Sc3GeN [Cmcm], substitutional hafnium on the scandium site (Hf_Sc) (14-fold site), substitution level 1/18 by r2SCAN+SOC (remark: doubtful: it includes the strain energy of another functional's geometry) -> substitution energy 0.08 eV
TiAl2 [Cmmm], Sb substituting for Al (site 1 of 3), 1 in 24 by PBEsol -> substitution energy 0.85 eV
TaSe2 [P-6m2], Na substituting for Ta (site 3 of 3), 1 in 12 by rev-vdW-DF2 (remark: doubtful: it includes the strain energy of another functional's geometry) -> substitution energy 2.07 eV
CuGa2Te4 [P-42m], Bi substituting for Te, 1 in 16 by HSE06 (remark: doubtful: it includes the strain energy of another functional's geometry) -> substitution energy 0.47 eV
Ca2IrInN [P4/mmm], C substituting for N, 1 in 6 by SevenNet-0 (machine-learned potential) -> substitution energy 0.94 eV
keatite (silica) [P43212], substitutional boron on the silicon site (B_Si) (site 1 of 2), substitution level 1/12 by AM05 (remark: doubtful: it includes the strain energy of another functional's geometry) -> substitution energy 3.21 eV
tetragonal calcium tungstate, substitutional magnesium on the tungsten site (Mg_W), substitution level 1/8 by HSE06 -> substitution energy 8.85 eV
HgSbAs [P3m1], substitutional silicon on the antimony site (Si_Sb), substitution level 1/9 by r2SCAN -> substitution energy 0.35 eV
palladium copper fluoride PdCuF6 [R-3], substitutional nickel on the copper site (Ni_Cu), substitution level 1/4 by BEEF-vdW (remark: doubtful: it includes the strain energy of another functional's geometry) -> substitution energy -0.89 eV
AgSn2Bi [P21/m], In substituting for Sn, 1 in 12 by PBEsol -> substitution energy 0.06 eV
Sr8RhAu2 intermetallic [C2/m], substitutional copper on the gold site (Cu_Au), substitution level 1/6 by HSE06 -> substitution energy 1.60 eV
TiBr2I [Cmcm], substitutional nickel on the titanium site (Ni_Ti), substitution level 1/8 by r2SCAN+rVV10 (remark: doubtful: it includes the strain energy of another functional's geometry) -> substitution energy 2.12 eV